crystal & symmetry & case & functional & remark & result \\
\hline
clean β-Si3N4(0001) slab & - & C atom (bonded to 3 H and Al) of intact adsorbed AlMe2(OiPr), surface coverage 0.67 nm⁻² & PBEsol ΔSCF on r2SCAN+rVV10 geometries & not checked against measurements; the surface is metastable, as it has a lower form; at best metastable, as a reacted form is lower & core-level C 1s binding-energy shift (relative to C bonded to 3 H and Al in gaseous AlMe2(OiPr), 1.95 Å from its heavy neighbour) 0.62 eV \\
α-cristobalite SiO2(101) with 4.9 single silanols per nm² & - & C atom (in C4H9O2Sb; bonded to H, O and C) of the adsorbed product of the step O-Sb(OEt)2* + H → O-Sb(OEt)(OCHMe)* + H2 (earlier: Sb(OEt)3 binds at O-H and loses OEt as EtOH), coverage 0.61 per nm² & PBEsol ΔSCF on r2SCAN+rVV10 geometries & not checked against measurements; the product may have lower forms; less sure, as electrons probably drifted into a level that the hole pulls down; about the mean of a spin-split line & core-level C 1s binding-energy shift (relative to C bonded to 2 H, O and C in gaseous Sb(OEt)3) -0.57 eV \\
clean GaN(10-10) & - & C atom (bonded to O and Co, and to N of the surface) of intact adsorbed CoCp(CO)2, surface coverage 1.01 nm⁻² & HSE06 ΔSCF on r2SCAN+rVV10 geometries & not checked against measurements; less sure, as electrons probably drifted into a level that the hole pulls down & core-level C 1s binding-energy shift (relative to C bonded to O and Co in gaseous CoCp(CO)2) -1.08 eV \\
hydroxyl-terminated wurtzite ZnO(0001) with bridging OH at a surface density of 5.6 nm⁻² & - & C atom (in C2H5OZn; bonded to 2 H, O and C) of the adsorbed product of the step O-ZnEt* + N2O → O-Zn(OEt)* + N2 (earlier: ZnEt2 binds at O-H and loses Et as C2H6), surface coverage 0.92 nm⁻² & PBEsol ΔSCF on r2SCAN+rVV10 geometries & not checked against measurements; the slab has an unscreened polarization field; the product may have lower forms & shift in C 1s core-electron binding energy from that of C bonded to 3 H and C in gas-phase ZnEt2 -1.16 eV \\
clean Ir(111) & - & C atom (bonded to 3 H and Al) of intact adsorbed AlMe2(OiPr), surface coverage 0.98 nm⁻² & RPBE ΔSCF on r2SCAN+rVV10 geometries & not checked against measurements; partly dissociated, with a bond stretched by over 18% & core-level C 1s binding-energy shift (relative to C bonded to 3 H and Al in gaseous AlMe2(OiPr), 1.95 Å from its heavy neighbour, after adding the adsorbate-free surface's work function) -1.06 eV \\
clean Cu2O(111) & - & C atom (in C8H21N2Si; bonded to 3 H and C, and to Cu of the surface) of reacted SiH2(NHtBu)2 (split into C8H21N2Si (on Cu and O) and OH (with O from the slab, with no bond to the surface)), surface coverage 0.81 nm⁻² & r2SCAN ΔSCF on r2SCAN+rVV10 geometries & not checked against measurements; another termination may be more stable; the surface is metastable, as it has a lower form; includes a rearrangement of the slab; other products may be lower & core-level C 1s binding-energy shift (relative to C bonded to 3 H and C in gaseous SiH2(NHtBu)2) -0.10 eV; initial-state part of the C 1s shift (relative to C bonded to 3 H and C in gaseous SiH2(NHtBu)2) 2.09 eV; final-state (screening) part of the C 1s shift (relative to C bonded to 3 H and C in gaseous SiH2(NHtBu)2) -2.19 eV \\
O-terminated TiN(111) (1 ML of O on the sites of the next N layer, with H on one third of the O atoms) & - & C atom (in C2H6Al; bonded to 3 H and Al; C-Al 1.99 Å) of the adsorbed product of the step O-H* + AlMe3 → O-AlMe2* + CH4, surface coverage 1.08 nm⁻² & RPBE ΔSCF on r2SCAN+rVV10 geometries & not checked against measurements; an idealized termination; the product may have lower forms; the hole is probably overscreened in this small cell & C 1s CLS (reference: C bonded to 3 H and Al in TMAl gas, WF of the adsorbate-free surface added) -1.98 eV \\
clean Mo(110) & - & C atom (bonded to 3 H and Al) of intact adsorbed AlMeCl2, surface coverage 0.89 nm⁻² & RPBE ΔSCF on r2SCAN+rVV10 geometries & not checked against measurements; at best metastable, as a reacted form is lower; a charge-transfer final state, so the main line may lie higher & core-level C 1s binding-energy shift (relative to C bonded to 3 H and Al in gaseous AlMeCl2, after adding the adsorbate-free surface's work function) -2.47 eV \\
fluorinated (-111) facet of m-HfO2 (θ_F = 18.3 nm⁻²) & - & C atom (bonded to 4 C) of intact adsorbed dicobalt hexacarbonyl tert-butylacetylene, surface coverage 0.76 nm⁻² & HSE06 ΔSCF on r2SCAN+rVV10 geometries & not checked against measurements; the surface is metastable, as it has a lower form; a bond of the surface opens; less sure, as electrons probably drifted into a level that the hole pulls down & core-level C 1s binding-energy shift (relative to C bonded to 4 C in gaseous CCTBA) 0.15 eV \\
(2×2)-O/Ru(0001) (0.25 ML, hcp hollow) & - & C atom (in C8H13Pt; bonded to H, 2 C and Pt; one of 4 alike) of the adsorbed product of the step Pt(MeCp)Me3 → Pt(MeCp)Me2* + Me*, surface coverage 0.99 nm⁻² & r2SCAN ΔSCF on r2SCAN+rVV10 geometries & not checked against measurements; the product may have lower forms & core-level C 1s binding-energy shift (relative to C bonded to H, 2 C and Pt in gaseous Pt(MeCp)Me3, C-C 1.43 Å, C-Pt 2.33 Å, after adding the adsorbate-free surface's work function) -0.37 eV; initial-state part of the C 1s shift (relative to C bonded to H, 2 C and Pt in gaseous Pt(MeCp)Me3, C-C 1.43 Å, C-Pt 2.33 Å, after adding the adsorbate-free surface's work function) 1.68 eV; final-state (screening) part of the C 1s shift (relative to C bonded to H, 2 C and Pt in gaseous Pt(MeCp)Me3, C-C 1.43 Å, C-Pt 2.33 Å, after adding the adsorbate-free surface's work function) -2.05 eV \\
amorphous InGaZnO4 with 6.9 OH per nm² & - & C atom (in C12H29N3Ta; bonded to N and 3 C) of the adsorbed product of the step O-H* + Ta(NtBu)(NEt2)3 → O-Ta(NtBu)(NEt2)2* + HNEt2, coverage 0.86 per nm² & PBEsol ΔSCF on r2SCAN+rVV10 geometries & not checked against measurements; one small patch, and a learned potential made the glass; the surface is metastable, as it has a lower form; the product may have lower forms & core-level C 1s binding-energy shift (relative to C bonded to N and 3 C in gaseous Ta(NtBu)(NEt2)3) -0.56 eV \\
Si0.5Ge0.5(100)-(2×1), with one H on each dimer atom & - & C atom (in C4H10AlO; bonded to H, O and 2 C) of the adsorbed product of the step Si-H* + AlMe2(OiPr) → Si-AlMe(OiPr)* + CH4, coverage 0.82 per nm² & HSE06 ΔSCF on r2SCAN+rVV10 geometries & not checked against measurements; one random arrangement of the alloy; the product may have lower forms & C 1s core-level shift (CLS) referenced to the C atom with H, O and 2 C neighbors in gas-phase Al(CH3)2(OiPr) -1.06 eV \\
clean Pt(111) & - & C atom (in C5MoO5; bonded to O and Mo) of reacted Mo(CO)6 (split into C5MoO5 (on Pt) and CO (on Pt)), surface coverage 0.94 nm⁻² & r2SCAN ΔSCF on r2SCAN+rVV10 geometries & not checked against measurements; other products may be lower; a charge-transfer final state, so the main line may lie higher & C 1s core-level shift (work function of the adsorbate-free surface added) with respect to C bound to O and Mo in gaseous molybdenum hexacarbonyl -1.79 eV; final-state (screening) part of the C 1s shift (relative to C bonded to O and Mo in gaseous hexacarbonylmolybdenum, after adding the adsorbate-free surface's work function) -2.68 eV \\
bare Ge(100), with buckled dimers (p(2×2)) & - & C atom (bonded to H and 2 C) of intact adsorbed pyrrole, coverage 0.78 per nm² & PBEsol ΔSCF on r2SCAN+rVV10 geometries & not checked against measurements; less sure, as electrons probably drifted into a level that the hole pulls down & core-level C 1s binding-energy shift (relative to C bonded to H and 2 C in gaseous pyrrole) -0.44 eV \\
BN & F-43m, No. 216 & C(N)–S(N) center, charge 0, atom: C with 4 B at 1.54 to 1.56 Å, part of the defect & HSE06 ΔSCF on r2SCAN geometries & such values missed their lab check & ΔEB(C 1s) relative to C_N (q = -1) 0.92 eV \\
4H-SiC & P63mc & Si on C's site next to vanadium (V, which isn't a vacancy) on Si's site, 4H polytype, charge +1, on the C site with 4 Si at 1.89 Å and the Si site with 4 C at 1.88 to 1.89 Å, atom: C with 3 Si at 1.88 to 1.91 Å and 1 V at 1.91 Å, 1.9 Å from the defect & r2SCAN ΔSCF & such values missed their lab check & C 1s core-level shift relative to the same site in the perfect crystal 0.27 eV; C 1s core-level shift with respect to the site-averaged pristine bulk value 0.24 eV; C 1s BE shift due to initial-state effects, relative to the same lattice site in the pristine bulk 0.65 eV; core-hole screening component of the carbon 1s XPS chemical shift vs. the same crystallographic site in the defect-free crystal -0.38 eV \\
fluorinated anatase TiO2(101), with 5.2 terminal F and 5.2 bridging F per nm² & - & C atom (bonded to H, N and C; one of 2 alike) of intact adsorbed pyridine, coverage 0.86 per nm² & r2SCAN ΔSCF on r2SCAN+rVV10 geometries & not checked against measurements & shift in C 1s binding energy from C bonded to H, N and C in gaseous pyridine 0.80 eV; initial-state part of the C 1s shift (relative to C bonded to H, N and C in gaseous pyridine) 2.21 eV; final-state (screening) part of the C 1s shift (relative to C bonded to H, N and C in gaseous pyridine) -1.41 eV \\
bare W(110) & - & C atom (bonded to 3 H and C) of intact adsorbed BuSH, coverage 0.88 per nm² & RPBE ΔSCF on r2SCAN+rVV10 geometries & not checked against measurements; at best metastable, as a reacted form is lower; the hole is probably overscreened in this small cell & core-level C 1s binding-energy shift (relative to C bonded to 3 H and C in gaseous BuSH, after adding the adsorbate-free surface's work function) -0.91 eV \\
model 4 of a 4H-SiC slab with SiO2-covered polar surfaces & - & C atom (bonded to 1 H at 1.08 Å and 3 C at 1.62 to 1.66 Å; 1.2 Å from the defect's centre; 0.9 Å into the 4H-SiC from the interface at the Si face (0001) of 4H-SiC) at a regular C-C bond with added 2 F (charge -2; 0.2 Å into the amorphous SiO2 from the interface at the Si face (0001) of 4H-SiC) in a stack & PBEsol ΔSCF on HSE06 geometries & atoms' shifts narrowly missed their lab check; one small model of the interface; the passivant doesn't stay bonded at the defect & C 1s core-level shift relative to the same atom in the defect-free structure -1.26 eV; C 1s initial-state shift referenced to the same atom without the defect -1.26 eV; final-state component of the C 1s CLS vs. the same atom in the defect-free cell 0.00 eV \\
C & Fd-3m & B on C's site next to Sn on C's site, charge +1, atom: C with 1 B at 1.53 Å, 3 C at 1.54 to 1.59 Å and 1 Sn at 2.48 Å, 1.5 Å from the defect & r2SCAN ΔSCF & such values missed their lab check; one k-point can split like atoms by about 0.3 eV & C 1s XPS chemical shift relative to the defect-free host 0.60 eV; initial-state C 1s binding-energy shift with respect to the pristine crystal 0.78 eV; final-state relaxation contribution to the C 1s BE shift from the perfect-lattice value -0.18 eV \\
β-phase Ga2O3 (010) facet with a hydroxyl layer of 5.8 terminally bound and 5.8 bridge-bonded OH per nm² & - & C atom (in C4H10Ga; bonded to 3 H and C; C-C 1.54 Å) of the adsorbed product of the step O-H* + GaEt3 → O-GaEt2* + C2H6, surface coverage 0.73 nm⁻² & r2SCAN ΔSCF on r2SCAN+rVV10 geometries & not checked against measurements; the product may have lower forms & C 1s XPS chemical shift vs. C bonded to 3 H and one C in gaseous TEGa -0.80 eV; initial-state part of the C 1s shift (relative to C bonded to 3 H and C in gaseous GaEt3) 0.26 eV; final-state contribution to the C 1s core-level binding-energy shift relative to C bonded to 3 H and C in gas-phase GaEt3 -1.06 eV \\
clean C54 TiSi2(001) surface & - & C atom (in C4H10N; bonded to 3 H and C, and to Ti of the surface) of reacted Ta(NtBu)(NEt2)3 (split into C12H29N3Ta (on Si and Ti) and C4H10N (on Si and Ti)), surface coverage 0.64 nm⁻² & RPBE ΔSCF on r2SCAN+rVV10 geometries & not checked against measurements; the thin slab distorts; the surface is metastable, as it has a lower form; other products may be lower & core-level C 1s binding-energy shift (relative to C bonded to 3 H and C in gaseous Ta(NtBu)(NEt2)3, a mean over 6 such atoms, after adding the adsorbate-free surface's work function) -1.07 eV \\
bare monoclinic ZrO2(-111) & - & C atom (in C5H7O2; bonded to O and 2 C; one of 2 alike) of reacted acetylacetone (enol) (split into C5H7O2 (on Zr) and H (on O)), coverage 0.75 per nm² & PBEsol ΔSCF on r2SCAN+rVV10 geometries & not checked against measurements; other products may be lower & ΔEB(C 1s) relative to C bonded to O and 2 C in the free Hacac molecule, C–O 1.25 Å, C–C 1.43–1.50 Å -0.75 eV \\
silicon (100) surface in the 2×1 reconstruction with one fluorine atom bonded to each dimer atom & - & C atom (in C6H18N3Ti; bonded to 3 H and N; one of 6 alike) of reacted Ti(NMe2)4 (split into C6H18FN3Ti (with F from the slab, with no bond to the surface) and C2H6N (on Si)), surface coverage 0.85 nm⁻² & PBEsol ΔSCF on r2SCAN+rVV10 geometries & not checked against measurements; other products may be lower & C 1s binding energy shift with respect to C bonded to 3 H and N in gaseous tetrakis(dimethylamido)titanium, average of 8 such atoms 0.59 eV \\
clean MgO(100) & - & C atom (in C4F5; bonded to C and F, and to O of the surface) of reacted hexafluorobutadiene (split into C4F5 (on Mg and O) and F (on Mg)), surface coverage 0.71 nm⁻² & PBEsol ΔSCF on r2SCAN+rVV10 geometries & not checked against measurements; other products may be lower & BE(C 1s) − BE(C 1s, C bonded to 2 F and C in C4F6 gas) -3.01 eV \\
clean RuAl(110) & - & C atom (in C12H13Ru; bonded to H, 2 C and Ru; one of 5 alike) of reacted (benzene)(1,3-cyclohexadiene)ruthenium (split into C12H13Ru (on Al and Ru) and H (on Ru)), surface coverage 1.00 nm⁻² & PBEsol ΔSCF on r2SCAN+rVV10 geometries & not checked against measurements; other products may be lower & core-level C 1s binding-energy shift (relative to C bonded to H, 2 C and Ru in gaseous Ru(C6H6)(chd), a weighted mean over 8 such atoms, after adding the adsorbate-free surface's work function) -0.86 eV \\
clean Pd(111) & - & C atom (in C6H18N3Si; bonded to 3 H and N; 4.7 Å above the adsorbate-free surface's top heavy atom; one of 5 alike) of reacted SiH(NMe2)3 (split into C6H18N3Si (on Pd) and H (on Pd)), surface coverage 0.95 nm⁻² & PBEsol ΔSCF on r2SCAN+rVV10 geometries & not checked against measurements; other products may be lower; the hole is probably overscreened in this small cell; a charge-transfer final state, so the main line may lie higher & work-function-corrected C 1s BE shift (adsorbate-free surface Φ added) relative to C coordinated to 3 H and one N in tris(dimethylamino)silane (TDMAS) vapor 0.29 eV \\
zinc-blende ZnS(110), with one H2S for each top Zn, a third of them split into SH and H & - & C atom (in C6H18HfN3; bonded to 3 H and N; one of 6 alike) of the adsorbed product of the step S-H* + Hf(NMe2)4 → S-Hf(NMe2)3* + HNMe2, coverage 0.82 per nm² & PBEsol ΔSCF on r2SCAN+rVV10 geometries & not checked against measurements; the surface is metastable, as it has a lower form; the product may have lower forms & C 1s core-level shift (CLS) vs. C bonded to 3 H and N in gas-phase TDMAH, averaged over 8 such atoms -0.69 eV \\
chlorine-passivated α-Al2O3(0001), 5.1 terminal Cl + 5.1 bridging OH per nm² & - & C atom (in C4H10AlO; bonded to 3 H and C; 1.4 Å above the adsorbate-free surface's top heavy atom) of the adsorbed product of the step O-H* + AlMe2(OiPr) → O-AlMe(OiPr)* + CH4, surface coverage 0.73 nm⁻² & PBEsol ΔSCF on r2SCAN+rVV10 geometries & not checked against measurements; the product may have lower forms & C 1s CLS (zero at C attached to 3 H and C in gas-phase Me2AlOiPr) 0.42 eV \\
uncovered, distorted (100) face of TaN in its cubic phase & - & C atom (bonded to 3 F and C; one of 2 alike) of intact adsorbed hexafluoroacetylacetone (enol), surface coverage 0.65 nm⁻² & r2SCAN ΔSCF on r2SCAN+rVV10 geometries & not checked against measurements; the thin slab distorts; the surface is metastable, as it has a lower form; the slab is probably too thin, so it may be 0.4 eV off & core-level C 1s binding-energy shift (relative to C bonded to 3 F and C in gaseous Hhfac, a mean over 2 such atoms, after adding the adsorbate-free surface's work function) -3.30 eV; initial-state part of the C 1s shift (relative to C bonded to 3 F and C in gaseous Hhfac, a mean over 2 such atoms, after adding the adsorbate-free surface's work function) -1.16 eV; final-state (screening) part of the C 1s shift (relative to C bonded to 3 F and C in gaseous Hhfac, a mean over 2 such atoms, after adding the adsorbate-free surface's work function) -2.14 eV \\